{"formula": "Sc5RhAu4", "sg": "P4/mmm", "xc": "r2SCAN+SOC", "density of electronic states g(E) within roughly 0.4 eV on either side of the Fermi level [states/eV per atom]": 0.659}
{"formula": "Zr2PdNiCu2Ga2", "sg": "P-4m2", "xc": "GAM", "density of electronic states g(E) within roughly 0.4 eV on either side of the Fermi level [states/eV per atom]": 0.402}
{"formula": "IrIn8O8", "sg": "I4/mmm", "case": "Cd-on-In substitution (site 2 of 2), 1 in 16", "xc": "r2SCAN meta-GGA", "density of electronic states g(E) within roughly 0.4 eV on either side of the Fermi level [states/eV per atom]": 0.264, "spin polarization near the Fermi level [%]": -9.32, "total spin magnetic moment of the cell [μB]": 0.965, "maximum local spin moment [μB]": 0.036}
{"formula": "Ru6CoAg", "sg": "P4/mmm", "xc": "SOGGA", "density of electronic states g(E) within roughly 0.4 eV on either side of the Fermi level [states/eV per atom]": 1.315}
{"formula": "Chevrel-phase KMo6S8", "xc": "r2SCAN meta-GGA", "density of electronic states g(E) within roughly 0.4 eV on either side of the Fermi level [states/eV per atom]": 0.557}
{"formula": "Cu3Au5", "sg": "Amm2", "xc": "r2SCAN meta-GGA", "density of electronic states g(E) within roughly 0.4 eV on either side of the Fermi level [states/eV per atom]": 0.288}
{"formula": "Ba8RhAu4", "sg": "R-3m", "case": "In-on-Au substitution (site 1 of 2), 1 in 8", "xc": "r2SCAN meta-GGA", "density of electronic states g(E) within roughly 0.4 eV on either side of the Fermi level [states/eV per atom]": 0.794}
{"formula": "BaIrPtGa2", "sg": "P4/nmm", "case": "neutral vacancy on the Ga sublattice (5-fold site), 30-atom cell", "xc": "r2SCAN meta-GGA", "density of electronic states g(E) within roughly 0.4 eV on either side of the Fermi level [states/eV per atom]": 0.496}
{"formula": "Mg3Sc2Ru", "sg": "P4/mmm", "case": "Ca-on-Mg substitution (next to 12 Mg), 1 in 27", "xc": "SOGGA", "density of electronic states g(E) within roughly 0.4 eV on either side of the Fermi level [states/eV per atom]": 0.469}
{"formula": "CaYSc2Se4", "sg": "P2/m", "case": "neutral antisite Y on the Ca sublattice, 32-atom cell", "xc": "r2SCAN+SOC", "density of electronic states g(E) within roughly 0.4 eV on either side of the Fermi level [states/eV per atom]": 0.520}
{"formula": "HfTa3Si2", "sg": "Fmm2", "case": "neutral C at an interstitial site, 36-atom cell", "xc": "GGA-PBEsol", "density of electronic states g(E) within roughly 0.4 eV on either side of the Fermi level [states/eV per atom]": 0.523}
{"formula": "Ti4Ni2P3", "sg": "Amm2", "case": "V substituting for Ti (site 1 of 3), 1 in 16", "xc": "HSE06 hybrid DFT", "density of electronic states g(E) within roughly 0.4 eV on either side of the Fermi level [states/eV per atom]": 0.360}
{"formula": "Ba3CaIr2O9", "sg": "P-3m1", "case": "neutral N at an interstitial site, 30-atom cell", "xc": "BEEF-vdW", "density of electronic states g(E) within roughly 0.4 eV on either side of the Fermi level [states/eV per atom]": 0.374, "spin polarization near the Fermi level [%]": -16.05, "total spin magnetic moment of the cell [μB]": 6.883, "maximum local spin moment [μB]": 1.231}
{"formula": "Co3AgCu", "sg": "Pm", "xc": "r2SCAN meta-GGA", "density of electronic states g(E) within roughly 0.4 eV on either side of the Fermi level [states/eV per atom]": 0.699, "spin polarization near the Fermi level [%]": -61.80, "maximum local spin moment [μB]": 2.036}
{"formula": "LaRh3In4", "sg": "Im-3m", "xc": "r2SCAN meta-GGA", "density of electronic states g(E) within roughly 0.4 eV on either side of the Fermi level [states/eV per atom]": 1.086}
{"formula": "copper bismuthate (Bi2CuO4)", "sg": "I4/mmm", "case": "Al-on-Cu substitution, 1 in 5", "xc": "r2SCAN meta-GGA", "density of electronic states g(E) within roughly 0.4 eV on either side of the Fermi level [states/eV per atom]": 0.089}